Calculated properties

CaLaCuTe3 [Cmcm] by DFT-LDA => calculated widest DOS gap near the Fermi level EF 0.723 eV, calculated energy gap between occupied and unoccupied states 0.723 eV
c-Zr3N4 [I-43d, #220], neutral V_N defect, supercell of 28 atoms, under zirconium-rich conditions by rSCAN (remark: doubtful: it includes the strain energy of another functional's geometry) => formation energy E_f 0.12 eV